At the B2GP-PLYP-D3(BJ)//ωB97X-D3(BJ) level, the F-loss channel forming WH2F⁻ in DEA to gaseous WH2F2 (remark: not checked against measurements; a ground state's spin is unsure) shows a minimum energy thermochemically required for the reaction at 0 K of 4.87 eV.
At the B2GP-PLYP-D3(BJ)//ωB97X-D3(BJ) level, the Br-loss channel forming BiBr⁻ in DEA to gaseous BiBr2 (remark: not checked against measurements) shows a minimum energy thermochemically required for the reaction at 0 K of 0.59 eV.
According to r²SCAN-D4//ωB97X-D3(BJ), dissociative electron capture by gaseous AuCl3 to give AuCl2 + Cl⁻ (remark: not checked against measurements) has a minimum energy thermochemically required for the reaction at 0 K of -2.25 eV.
At the r²SCAN-D4//ωB97X-D3(BJ) level, dissociative electron capture by BeS to give Be + S⁻ in the gas phase (remark: not checked against measurements) shows a minimum energy thermochemically required for the reaction at 0 K of 1.46 eV.
According to PBE0-D3(BJ)//ωB97X-D3(BJ), the dipolar dissociation (DD) channel e⁻ + RhH(PF3) → [PF3]⁻ + [RhH]⁺ + e⁻ (gas phase) (remark: not checked against measurements) has a minimum energy thermochemically required for the reaction at 0 K of 10.77 eV.
According to B2GP-PLYP-D3(BJ)//ωB97X-D3(BJ), the gas-phase dissociative electron attachment e⁻ + Hf(SiH3)Cl3 → Hf(SiH3)Cl2⁻ + Cl (remark: not checked against measurements; a ground state's spin is unsure) has a minimum energy thermochemically required for the reaction at 0 K of 4.20 eV.
According to PBE0-D3(BJ)//ωB97X-D3(BJ), electron-impact ion-pair formation from gas-phase GeCl2(NH3) giving GeCl(NH3)⁺ and Cl⁻ (remark: not checked against measurements) has a minimum energy thermochemically required for the reaction at 0 K of 6.92 eV.
At the ωB97M-V//ωB97X-D3(BJ) level, the gas-phase dissociative ionization e⁻ + LuOF → LuO + F⁺ + 2 e⁻ (remark: not checked against measurements) shows a minimum energy thermochemically required for the reaction at 0 K of 23.22 eV.
At the B2GP-PLYP-D3(BJ)//ωB97X-D3(BJ) level, electron-impact ion-pair formation from gas-phase S(O)H2 giving H2S⁺ and O⁻ (remark: not checked against measurements) shows a minimum energy thermochemically required for the reaction at 0 K of 11.59 eV.
At the PBE0-D3(BJ)//ωB97X-D3(BJ) level, the reaction B(OH)3(g) + e⁻ → B(OH)2(g) + OH⁺(g) + 2e⁻ (remark: not checked against measurements) shows a minimum energy thermochemically required for the reaction at 0 K of 19.06 eV.
At the ωB97M-V//ωB97X-D3(BJ) level, the appearance of Cl⁺ from gaseous NiCl(OH) under electron impact (co-products: Ni(OH) + 2 e⁻) (remark: not checked against measurements) shows a minimum energy thermochemically required for the reaction at 0 K of 17.18 eV.
At the CCSD(T)//ωB97X-D3(BJ) level, the reaction CuCl(OH)(g) + e⁻ → Cu(OH)⁺(g) + Cl(g) + 2e⁻ (remark: not checked against measurements) shows a minimum energy thermochemically required for the reaction at 0 K of 12.36 eV.
According to PBE0-D3(BJ)//ωB97X-D3(BJ), the reaction B2Br4(g) + e⁻ → BBr2⁺(g) + BBr2(g) + 2e⁻ (parent molecule: diboron tetrabromide) (remark: not checked against measurements) has a minimum energy thermochemically required for the reaction at 0 K of 11.42 eV.
At the PBE0-D3(BJ)//ωB97X-D3(BJ) level, the gas-phase dissociative ionization e⁻ + AlH2(OSiH3) → AlH(OSiH3)⁺ + H + 2 e⁻ (remark: not checked against measurements) shows a minimum energy thermochemically required for the reaction at 0 K of 10.47 eV.
At the ωB97M-V//ωB97X-D3(BJ) level, the gas-phase dissociative electron attachment e⁻ + BMe2(NMe2) → BMe2⁻ + NMe2 (remark: not checked against measurements) shows a minimum energy thermochemically required for the reaction at 0 K of 5.25 eV.
According to ωB97M-V//ωB97X-D3(BJ), the appearance of O⁺ from gaseous TaOF under electron impact (co-products: TaF + 2 e⁻) (remark: not checked against measurements; spin-contaminated) has a minimum energy thermochemically required for the reaction at 0 K of 21.45 eV.
At the CCSD(T)//ωB97X-D3(BJ) level, the appearance of F⁺ from gaseous CH3CF2CH3 under electron impact (co-products: CH3CFCH3 + 2 e⁻) (parent molecule: 2,2-difluoropropane) shows a minimum energy thermochemically required for the reaction at 0 K of 22.55 eV.
At the PBE0-D3(BJ)//ωB97X-D3(BJ) level, the gas-phase electron-impact dissociative ionization ZrCl3(OSiH3) + e⁻ → SiH3O⁺ (rearranged) + ZrCl3 + 2e⁻ (remark: not checked against measurements) shows a minimum energy thermochemically required for the reaction at 0 K of 11.83 eV.
At the B2GP-PLYP-D3(BJ)//ωB97X-D3(BJ) level, the gas-phase dissociative ionization e⁻ + HfCpF2 → HfF2 + Cp⁺ + 2 e⁻ (remark: not checked against measurements; the spin-orbit correction may lower a closed shell slightly too much) shows a minimum energy thermochemically required for the reaction at 0 K of 12.62 eV.
According to ωB97M-V//ωB97X-D3(BJ), the gas-phase dissociative electron attachment e⁻ + TiCl3(OEt) → TiCl2(OEt) + Cl⁻ (remark: not checked against measurements) has a minimum energy thermochemically required for the reaction at 0 K of 0.22 eV.
At the PBE0-D3(BJ)//ωB97X-D3(BJ) level, the gas-phase ion-pair formation e⁻ + GaMe(nBu) → GaMe⁺ + nBu⁻ + e⁻ (remark: not checked against measurements) shows a minimum energy thermochemically required for the reaction at 0 K of 9.15 eV.
At the B2GP-PLYP-D3(BJ)//ωB97X-D3(BJ) level, the reaction GeCl2(NH2)(g) + e⁻ → GeCl2(g) + NH2⁺(g) + 2e⁻ (remark: not checked against measurements) shows a minimum energy thermochemically required for the reaction at 0 K of 12.71 eV.
At the CCSD(T)//ωB97X-D3(BJ) level, the gas-phase ion-pair formation e⁻ + MoH2F4 → MoH2F3⁺ (rearranged) + F⁻ + e⁻ (remark: not checked against measurements) shows a minimum energy thermochemically required for the reaction at 0 K of 9.18 eV.
At the ωB97M-V//ωB97X-D3(BJ) level, dissociative electron capture by gaseous RhO(OH) to give Rh(OH) + O⁻ (remark: not checked against measurements; unsure, as CCSD(T) disagrees) shows a minimum energy thermochemically required for the reaction at 0 K of 2.39 eV.